DFT results

Crystal & Symmetry & Theory & Result \\
\hline
LaNiAuAl5 & Imm2 & DFT (r2SCAN) & principal component of the electric field gradient at the lanthanum site 13.5 ×10²¹ V/m²; asymmetry parameter η of the La EFG tensor 0.06; modulus of the lanthanum nuclear quadrupole coupling e²Qq/h 67.0 MHz; highest zero-field quadrupole resonance frequency of the La nuclei 14.4 MHz; principal component of the electric field gradient at the nickel site 1.29 ×10²¹ V/m²; asymmetry parameter η of the Ni EFG tensor 0.68 \\
ordered BaIn2.5Ga1.5 & P-4m2 & DFT (r2SCAN) & principal component of the electric field gradient at the barium site 3.24 ×10²¹ V/m²; asymmetry parameter η of the Ba EFG tensor 0.00; modulus of the barium nuclear quadrupole coupling e²Qq/h 18.5 MHz; highest zero-field quadrupole resonance frequency of the Ba nuclei 9.25 MHz \\
Ti-Zn-Al compound Ti3ZnAl & Cmcm & DFT (r2SCAN) & principal component of the electric field gradient at the zinc site -5.74 ×10²¹ V/m²; asymmetry parameter η of the Zn EFG tensor 0.03; modulus of the zinc nuclear quadrupole coupling e²Qq/h 16.9 MHz; highest zero-field quadrupole resonance frequency of the Zn nuclei 5.08 MHz; principal component of the electric field gradient at the aluminum site -3.05 ×10²¹ V/m²; asymmetry parameter η of the Al EFG tensor 0.03 \\
Ba3Au2Ge2 (barium gold germanide) & Immm & DFT (r2SCAN) & principal component of the electric field gradient at the germanium site 4.80 ×10²¹ V/m²; asymmetry parameter η of the Ge EFG tensor 0.55; modulus of the germanium nuclear quadrupole coupling e²Qq/h 22.7 MHz; highest zero-field quadrupole resonance frequency of the Ge nuclei 3.70 MHz \\
BaIn4F12 (barium indium fluoride) & Im-3m & DFT (r2SCAN) & principal component of the electric field gradient at the barium site 0.00 ×10²¹ V/m²; principal component of the electric field gradient at the indium site -5.85 ×10²¹ V/m²; asymmetry parameter η of the In EFG tensor 0.00; modulus of the indium nuclear quadrupole coupling e²Qq/h 109 MHz; highest zero-field quadrupole resonance frequency of the In nuclei 18.2 MHz; principal component of the electric field gradient at the fluorine site 12.0 ×10²¹ V/m² \\
Nb-Ni-Cu compound NbNi4Cu & F-43m & DFT (r2SCAN) & principal component of the electric field gradient at the niobium site 0.00 ×10²¹ V/m²; principal component of the electric field gradient at the nickel site -3.63 ×10²¹ V/m²; asymmetry parameter η of the Ni EFG tensor 0.00; modulus of the nickel nuclear quadrupole coupling e²Qq/h 14.2 MHz; highest zero-field quadrupole resonance frequency of the Ni nuclei 7.12 MHz; principal component of the electric field gradient at the copper site 0.00 ×10²¹ V/m² \\
Ba-Y-Au compound BaYAu & P4/nmm & DFT (r2SCAN) & principal component of the electric field gradient at the barium site -6.12 ×10²¹ V/m²; asymmetry parameter η of the Ba EFG tensor 0.00; modulus of the barium nuclear quadrupole coupling e²Qq/h 34.9 MHz; highest zero-field quadrupole resonance frequency of the Ba nuclei 17.5 MHz; principal component of the electric field gradient at the yttrium site 4.08 ×10²¹ V/m²; asymmetry parameter η of the Y EFG tensor 0.00 \\
Np(P2S6)2 & I41/a & DFT (r2SCAN) & principal component of the electric field gradient at the phosphorus site -3.30 ×10²¹ V/m²; asymmetry parameter η of the P EFG tensor 0.63 \\